DFT results

Q: What does DFT-r2SCAN give for interstitial H in amorphous In-Sn oxide (In:Sn = 9:1) (153-atom sample no. 2) (remark: a learned potential made the glass; the activation energy is too high, to judge by measurements on In-Ga-Zn oxides)?
A: The activation energy for long-range migration out of the deepest trap site, charge +1 is 1.08 eV.

Task: estimate the HISS result for interstitial hydrogen in amorphous InGaZnO4 (sample #5, 168 atoms) (remark: a learned potential made the glass; the activation energy is too high, to judge by measurements).
Answer: activation energy for long-range migration out of the deepest trap site, charge +1 1.21 eV